DFT results

DFT-r2SCAN run on a-In-Zn-O (cation ratio In:Zn = 1:3), Zn atom (bonded to 4 O at 2.00 to 2.11 Å), defect-free quenched configuration #4 (remark: such values missed their lab check; a learned potential made the glass) finished: QCC C_Q for Zn-67 = -17.7 MHz, asymmetry parameter η of the electric field gradient tensor = 0.49
LAK on r2SCAN geometries run on a-Ga-Zn-O (cation ratio Ga:Zn = 1:1), Zn atom (bonded to 4 O; 3.74 Å from the defect) at interstitial H (charge -1; as H on metal; nearest metals Zn at 1.7 Å, Zn at 1.9 Å, Zn at 2.3 Å, Zn at 2.8 Å and Zn at 3.0 Å) (remark: such values missed their lab check; a learned potential made the glass; usually not the lowest form at this charge; includes a lasting rearrangement of the glass; the sign means little, as η is near 1) finished: QCC C_Q for Zn-67 = -21.4 MHz
DFT-r2SCAN run on a-In-Zn-O (cation ratio In:Zn = 1:5), Zn atom (bonded to 4 O; 3.44 Å from the defect) at interstitial H (charge -1; as H on metal; nearest metals Zn at 1.6 Å, Zn at 1.7 Å, Zn at 2.7 Å, Zn at 2.7 Å and Zn at 2.8 Å) (remark: such values missed their lab check; a learned potential made the glass; usually not the lowest form at this charge) finished: QCC C_Q for Zn-67 = 26.3 MHz, asymmetry parameter η of the electric field gradient tensor = 0.48
LAK on r2SCAN geometries run on a-Ga-Zn-O (cation ratio Ga:Zn = 1:2), Zn atom (bonded to 4 O; 3.67 Å from the defect) at an O vacancy holding one H (charge -1; as H on metal; the missing O was bonded to 4 Zn; nearest metals Zn at 1.6 Å, Zn at 1.8 Å, Zn at 1.9 Å, Zn at 2.1 Å and Zn at 2.9 Å) (remark: such values missed their lab check; a learned potential made the glass; it may ionize in a larger cell; metals trap two of the electrons, and in HSE06 such forms are almost never as stable as charge +1) finished: QCC C_Q for Zn-67 = 14.7 MHz
HSE06 on r2SCAN geometries run on a-Ga-Zn-O (cation ratio Ga:Zn = 1:5), Zn atom (bonded to 4 O; 3.39 Å from the defect) at interstitial H (charge -1; as a hydroxyl; nearest metals Zn at 2.5 Å, Zn at 2.5 Å, Zn at 2.6 Å, Zn at 2.6 Å and Zn at 3.1 Å) (remark: such values missed their lab check; a learned potential made the glass; metals trap two of the electrons, and in HSE06 such forms are almost never as stable as charge +1; includes a lasting rearrangement of the glass) finished: QCC C_Q for Zn-67 = 20.0 MHz
LAK on r2SCAN geometries run on a-In-Zn-O (cation ratio In:Zn = 1:1), Zn atom (bonded to 4 O; 2.42 Å from the defect) at interstitial H (charge -1; as H on metal; nearest metals Zn at 1.6 Å, In at 1.9 Å, Zn at 2.4 Å, Zn at 2.7 Å and In at 2.8 Å) (remark: such values missed their lab check; a learned potential made the glass; usually not the lowest form at this charge) finished: QCC C_Q for Zn-67 = 27.1 MHz
HSE06 on r2SCAN geometries run on amorphous InGaZnO4 (cooled at 3 K/ps), Zn atom (bonded to 4 O; 2.74 Å from the defect) at an O vacancy holding two H (charge 0; as two H on metals; the missing O was bonded to 3 Ga; nearest metals Ga at 1.6 Å, Ga at 2.1 Å, Ga at 2.8 Å, Ga at 2.9 Å and Zn at 3.3 Å) (remark: such values missed their lab check; a learned potential made the glass; includes a lasting rearrangement of the glass) finished: QCC C_Q for Zn-67 = 12.4 MHz
r2SCAN with semicore states run on a-InGaZnO (In:Ga:Zn = 1:3:6), Zn atom (bonded to 4 O at 1.92 to 2.02 Å), defect-free quenched configuration #2 (remark: such values missed their lab check; a learned potential made the glass; the sign means little, as η is near 1) finished: QCC C_Q for Zn-67 = -17.4 MHz
HSE06 on r2SCAN geometries run on a-InGaZnO (In:Ga:Zn = 3:1:2), Zn atom (bonded to 4 O at 1.90 to 2.05 Å) (the higher in coupling of 2 such), defect-free quenched configuration #4 (remark: such values missed their lab check; a learned potential made the glass) finished: QCC C_Q for Zn-67 = 25.0 MHz
DFT-r2SCAN run on a-InGaZnO (In:Ga:Zn = 4:2:3), Zn atom (bonded to 4 O; 3.77 Å from the defect) at an O vacancy holding one H (charge +1; as H on metal; the missing O was bonded to 1 In, 1 Ga and 1 Zn; nearest metals Ga at 1.9 Å, Zn at 2.3 Å, In at 2.6 Å, Zn at 3.0 Å and In at 3.5 Å) (remark: such values missed their lab check; a learned potential made the glass) finished: QCC C_Q for Zn-67 = 17.0 MHz, asymmetry parameter η of the electric field gradient tensor = 0.50
LAK on r2SCAN geometries run on amorphous In-Ga-Zn oxide (In:Ga:Zn = 1:2:1), Zn atom (bonded to 4 O at 1.87 to 2.15 Å), defect-free, quenched sample 4 (remark: such values missed their lab check; a learned potential made the glass) finished: QCC C_Q for Zn-67 = -37.8 MHz
HSE06 on r2SCAN geometries run on a-Ga-Zn-O (cation ratio Ga:Zn = 2:1), Zn atom (bonded to 5 O; 3.58 Å from the defect) at an O vacancy holding one H (charge +1; as H on metal; the missing O was bonded to 3 Ga; nearest metals Ga at 1.9 Å, Ga at 2.4 Å, Ga at 2.6 Å, Ga at 3.0 Å and Zn at 3.3 Å) (remark: such values missed their lab check; a learned potential made the glass; includes a lasting rearrangement of the glass) finished: QCC C_Q for Zn-67 = 29.3 MHz